Computed values

the gas-phase reaction AlH₂Cl + H₂ → AlH₃ + HCl was studied in collision-limit rate theory on r²SCAN-D4//ωB97X-D3(BJ) (remark: the same calculation in ωB97M-V missed its lab check on rates; no saddle was found, and the real rate may be far lower), where its decadic logarithm of an upper limit on the reaction rate constant in cm³ per molecule per second at 100 °C in the high-pressure limit equals -31.0, its decadic logarithm of an upper limit on the reaction rate constant in cm³ per molecule per second at 200 °C in the high-pressure limit equals -26.3, its decadic logarithm of an upper limit on the reaction rate constant in cm³ per molecule per second at 300 °C in the high-pressure limit equals -23.2 and its decadic logarithm of an upper limit on the reaction rate constant in cm³ per molecule per second at 400 °C in the high-pressure limit equals -21.0.
Within collision-limit rate theory on r²SCAN-D4//ωB97X-D3(BJ), the gas-phase protolysis Zr(NH2)3Cl + NH3 → Zr(NH2)4 + HCl (remark: the same calculation in ωB97M-V missed its lab check on rates; no saddle was found, and the real rate may be far lower) is found to have a decadic logarithm of an upper limit on the reaction rate constant in cm³ per molecule per second at 100 °C in the high-pressure limit of -25.5, a decadic logarithm of an upper limit on the reaction rate constant in cm³ per molecule per second at 200 °C in the high-pressure limit of -22.0, a decadic logarithm of an upper limit on the reaction rate constant in cm³ per molecule per second at 300 °C in the high-pressure limit of -19.7 and a decadic logarithm of an upper limit on the reaction rate constant in cm³ per molecule per second at 400 °C in the high-pressure limit of -18.0.
Within collision-limit rate theory on PBE0-D3(BJ)//ωB97X-D3(BJ), the gas-phase reaction Sn(NH₂)₃Cl + NH₃ → Sn(NH₂)₄ + HCl (remark: the same calculation in ωB97M-V missed its lab check on rates; no saddle was found, and the real rate may be far lower) is found to have a decadic logarithm of an upper limit on the reaction rate constant in cm³ per molecule per second at 100 °C in the high-pressure limit of -23.8, a decadic logarithm of an upper limit on the reaction rate constant in cm³ per molecule per second at 200 °C in the high-pressure limit of -20.8, a decadic logarithm of an upper limit on the reaction rate constant in cm³ per molecule per second at 300 °C in the high-pressure limit of -18.8 and a decadic logarithm of an upper limit on the reaction rate constant in cm³ per molecule per second at 400 °C in the high-pressure limit of -17.3.
the gas-phase protolysis NbH3Cl2 + H2 → NbH4Cl + HCl was studied in collision-limit rate theory on ωB97M-V//ωB97X-D3(BJ) (remark: this method missed its lab check on rates; no saddle was found, and the real rate may be far lower), where its decadic logarithm of an upper limit on the reaction rate constant in cm³ per molecule per second at 100 °C in the high-pressure limit equals -35.0, its decadic logarithm of an upper limit on the reaction rate constant in cm³ per molecule per second at 200 °C in the high-pressure limit equals -29.1, its decadic logarithm of an upper limit on the reaction rate constant in cm³ per molecule per second at 300 °C in the high-pressure limit equals -25.4 and its decadic logarithm of an upper limit on the reaction rate constant in cm³ per molecule per second at 400 °C in the high-pressure limit equals -22.7.
the gas-phase ligand exchange BH(CH3)2 + BH3 → BH2CH3 + BH2CH3 was studied in collision-limit rate theory on r²SCAN-D4//ωB97X-D3(BJ) (remark: not checked against measurements; no saddle was found, and the real rate may be far lower; the pair may be trapped as a complex), where its decadic logarithm of an upper limit on the reaction rate constant in cm³ per molecule per second at 100 °C in the high-pressure limit equals -9.2, its decadic logarithm of an upper limit on the reaction rate constant in cm³ per molecule per second at 200 °C in the high-pressure limit equals -9.2, its decadic logarithm of an upper limit on the reaction rate constant in cm³ per molecule per second at 300 °C in the high-pressure limit equals -9.1 and its decadic logarithm of an upper limit on the reaction rate constant in cm³ per molecule per second at 400 °C in the high-pressure limit equals -9.1.
Within collision theory for hard spheres 5 Å across, the gas-phase reaction Ru(cyclo[CHCHCHCHN])(EtCp) + Si(O)(OSiH3)3 → Ru(cyclo[C(CHCH3)CHCHCHCH])(cyclo[CHCHCHCHN]) + Si(OH)(OSiH3)3 (second reactant: a molecular model of a non-bridging oxygen, which is an Si-O radical; surface modeled: silica) (remark: not checked against measurements; no saddle was found, and the real rate may be far lower) is found to have a decadic logarithm of an upper limit on the reaction rate constant in cm³ per molecule per second at 100 °C in the high-pressure limit of -9.7, a decadic logarithm of an upper limit on the reaction rate constant in cm³ per molecule per second at 200 °C in the high-pressure limit of -9.6, a decadic logarithm of an upper limit on the reaction rate constant in cm³ per molecule per second at 300 °C in the high-pressure limit of -9.6 and a decadic logarithm of an upper limit on the reaction rate constant in cm³ per molecule per second at 400 °C in the high-pressure limit of -9.5.
the gas-phase protolysis RuClF(CO)3 + HF → RuF2(CO)3 + HCl was studied in collision-limit rate theory on PBE0-D3(BJ)//ωB97X-D3(BJ) (remark: the same calculation in ωB97M-V missed its lab check on rates; no saddle was found, and the real rate may be far lower), where its decadic logarithm of an upper limit on the reaction rate constant in cm³ per molecule per second at 100 °C in the high-pressure limit equals -17.5, its decadic logarithm of an upper limit on the reaction rate constant in cm³ per molecule per second at 200 °C in the high-pressure limit equals -15.8, its decadic logarithm of an upper limit on the reaction rate constant in cm³ per molecule per second at 300 °C in the high-pressure limit equals -14.6 and its decadic logarithm of an upper limit on the reaction rate constant in cm³ per molecule per second at 400 °C in the high-pressure limit equals -13.8.
Within collision theory for hard spheres 5 Å across, the gas-phase insertion Ta(CH3)3Cl2 + SiHCl → Ta(SiHClCH3)(CH3)2Cl2 (remark: not checked against measurements; no saddle was found, and the real rate may be far lower; may be far slower at low pressure) is found to have a decadic logarithm of an upper limit on the reaction rate constant in cm³ per molecule per second at 100 °C in the high-pressure limit of -9.5, a decadic logarithm of an upper limit on the reaction rate constant in cm³ per molecule per second at 200 °C in the high-pressure limit of -9.5, a decadic logarithm of an upper limit on the reaction rate constant in cm³ per molecule per second at 300 °C in the high-pressure limit of -9.4 and a decadic logarithm of an upper limit on the reaction rate constant in cm³ per molecule per second at 400 °C in the high-pressure limit of -9.4.
the gas-phase ligand exchange In(CH3)3 + Al(N(CH3)2)3 → In(N(CH3)2)(CH3)2 + Al(N(CH3)2)2(CH3) was studied in collision-limit rate theory on r²SCAN-D4//ωB97X-D3(BJ) (remark: not checked against measurements; no saddle was found, and the real rate may be far lower; the pair may be trapped as a complex), where its decadic logarithm of an upper limit on the reaction rate constant in cm³ per molecule per second at 100 °C in the high-pressure limit equals -13.8, its decadic logarithm of an upper limit on the reaction rate constant in cm³ per molecule per second at 200 °C in the high-pressure limit equals -12.7, its decadic logarithm of an upper limit on the reaction rate constant in cm³ per molecule per second at 300 °C in the high-pressure limit equals -12.1 and its decadic logarithm of an upper limit on the reaction rate constant in cm³ per molecule per second at 400 °C in the high-pressure limit equals -11.6.
Within collision-limit rate theory on ωB97M-V//ωB97X-D3(BJ), the gas-phase ligand exchange Ir(cod)Cp + AlCl3 → Ir(cod)Cl + AlCpCl2 (cod: 1,5-cyclooctadiene) (remark: not checked against measurements; no saddle was found, and the real rate may be far lower; one step's saddle wasn't found in DFT) is found to have a decadic logarithm of an upper limit on the reaction rate constant in cm³ per molecule per second at 100 °C in the high-pressure limit of -30.4, a decadic logarithm of an upper limit on the reaction rate constant in cm³ per molecule per second at 200 °C in the high-pressure limit of -25.6, a decadic logarithm of an upper limit on the reaction rate constant in cm³ per molecule per second at 300 °C in the high-pressure limit of -22.5 and a decadic logarithm of an upper limit on the reaction rate constant in cm³ per molecule per second at 400 °C in the high-pressure limit of -20.3.